{"compound": "monoclinic calcium palladium germanide (Ca2PdGe2)", "space_group": "C2/m", "method": "DFT (r2SCAN)", "compression modulus [GPa]": 68}
{"compound": "tetragonal MoPt12Zn3 intermetallic", "space_group": "P4/mmm", "method": "DFT (r2SCAN)", "magnetic moment per atom [μB per atom]": 0.03}
{"compound": "Li3ScCd4", "space_group": "P4/mmm", "method": "DFT (r2SCAN)", "reflectivity at 450 nm [%]": 68, "reflectivity at 550 nm [%]": 61, "reflectivity at 633 nm [%]": 63, "reflectivity at 650 nm [%]": 64}
{"compound": "orthorhombic Sc5TiAl6 intermetallic", "space_group": "Immm", "method": "DFT (r2SCAN)", "N_3d(E_F) of Sc in states/(eV·Sc atom)": 0.60, "N_3d(E_F) of Ti in states/(eV·Ti atom)": 1.02, "N_3p(E_F) of Al in states/(eV·Al atom)": 0.098}
{"compound": "tetragonal Mg6Rh2Pt intermetallic", "space_group": "P42/mnm", "method": "DFT (r2SCAN)", "small-sphere absorption in water over the 400–700 nm range [μm²/μm³]": 21, "small-sphere absorption in water over the 700–1350 nm range [μm²/μm³]": 5.7}
{"compound": "orthorhombic CaMgAg intermetallic", "space_group": "Cmcm", "method": "DFT (r2SCAN)", "principal component of the electric field gradient at the calcium site [×10²¹ V/m²]": -0.89, "EFG asymmetry (Ca)": 0.60, "size of the Ca NMR quadrupolar coupling C_Q [MHz]": 0.878, "position of the highest-frequency peak in the calcium NQR spectrum [MHz]": 0.181, "principal component of the electric field gradient at the magnesium site [×10²¹ V/m²]": 1.37, "EFG asymmetry (Mg)": 0.06}
{"compound": "monoclinic strontium calcium yttrium telluride (Sr2CaYTe4)", "space_group": "P2/m", "method": "r2SCAN+rVV10", "interband contribution to ε_2 at 3 eV": 1.6, "interband contribution to ε_2 at 5 eV": 8.2}
{"compound": "Sn(SO4)2", "space_group": "P21/c", "method": "DFT (r2SCAN)", "avg. Bader vol. (Sn) [Å³]": 9.6, "avg. Bader vol. (S) [Å³]": 3.6, "avg. Bader vol. (O) [Å³]": 15.8}
{"compound": "Ca2MgPd5Zn2", "space_group": "P4/mbm", "method": "DFT (r2SCAN)", "spectral position of the reflectivity minimum [nm]": 520, "reflectivity at the dip [%]": 52}
{"compound": "trigonal Ba6RhPd intermetallic", "space_group": "P-31c", "method": "DFT (r2SCAN)", "magnetic moment per atom [μB per atom]": 0.06}
{"compound": "Mg5Sn2", "space_group": "Ibam", "method": "DFT (r2SCAN)", "principal component of the electric field gradient at the tin site [×10²¹ V/m²]": -4.21, "EFG asymmetry (Sn)": 0.70}
{"compound": "TiTaCu2Si4", "space_group": "P4mm", "method": "DFT (r2SCAN)", "nearest-neighbour Cu–Si distance [Å]": 2.39, "NN Si–Si separation [Å]": 2.52, "nearest-neighbour Ti–Si distance [Å]": 2.61, "nearest-neighbour Ta–Si distance [Å]": 2.65}